Simulation summary

DFT-r2SCAN predicts that Ra2AuInO4 (space group P4/mmm) has a distance to the next valence band of 0.00 eV.